Calculated properties

According to optB88-vdW//r2SCAN+rVV10, the reaction O-[C2H6ClSi]* + Ru(EtCp)2 → O-Ru(EtCp)* + [C2H6ClSi]EtCp (Ru(EtCp)2 = bis(ethylcyclopentadienyl)ruthenium) at a full inhibitor layer of dichlorodimethylsilane (bound by SiMe2Cl2 + H* → SiC2H6Cl* + HCl; 2.8 per nm²) on a-SiO2 with an OH site density of 4.1 sites/nm² (1.45 nm² cell) (remark: not checked against measurements; from a constrained structure, not a true saddle; one patch of a glass that a learned potential made; the slab has a lower form) has a transition-state energy relative to the separated reactants of 3.90 eV and a surface reaction barrier starting from the adsorbed state of 4.74 eV.
According to r2SCAN+rVV10, the reaction MoCp2H2 → MoH(C5H5)2* + H* (MoCp2H2 = bis(cyclopentadienyl)dihydridomolybdenum) at a full inhibitor layer of bis(dimethylamino)dimethylsilane (bound by SiMe2(NMe2)2 → SiC4H12N* + C2H6N*; 1.3 per nm²), less one molecule per cell, on bare W(110) surface (1.48 nm² cell) (remark: not checked against measurements) has a transition-state energy relative to the separated reactants of -4.24 eV, a surface reaction barrier starting from the adsorbed state of 0.43 eV, an inhibitor-induced shift in transition-state energy (inhibited minus uninhibited surface, each at its best site) of 0.82 eV and a reaction energy from the separated reactants to the adsorbed products of -4.60 eV.
According to rev-vdW-DF2//r2SCAN+rVV10, the reaction Hf(NMe2)4 → C8H23HfN4* + H* (by C-H scission; Hf(NMe2)4 = tetrakis(dimethylamido)hafnium) at a full inhibitor layer of methanesulfonic acid (bound by MeSO3H → CH3SO3* + ½ H2; 5.7 per nm²) on bare Ru(0001) surface (1.57 nm² cell) (remark: not checked against measurements; an inhibitor lifts off the surface, over an unknown barrier; includes a rearrangement of the surface; the inhibitors move aside, over an unknown barrier) has a transition-state energy relative to the separated reactants of 0.24 eV, a surface reaction barrier starting from the adsorbed state of 0.82 eV and an inhibitor-induced shift in transition-state energy (inhibited minus uninhibited surface, each at its best site) of 3.07 eV.
At the r2SCAN+rVV10 level, the reaction [C2H3O2]* + Mo(NtBu)2(NMe2)2 → NMe2* + [C2H3O2]Mo(NtBu)2(NMe2) (Mo(NtBu)2(NMe2)2 = bis(tert-butylimido)bis(dimethylamido)molybdenum) at a full inhibitor layer of acetic acid (bound by AcOH + NH2* → C2H3O2* + NH3; 4.3 per nm²), less one molecule per cell, on amorphous Si3N4 with surface densities of 4.3 NH2 and 4.3 NH per nm² (1.16 nm² cell) (remark: not checked against measurements; an unconfirmed saddle; its edge-sharing tetrahedra may be unusually reactive; one patch of a glass that a learned potential made; the slab has a lower form) shows a transition-state energy relative to the separated reactants of 1.25 eV and a surface reaction barrier starting from the adsorbed state of 2.24 eV.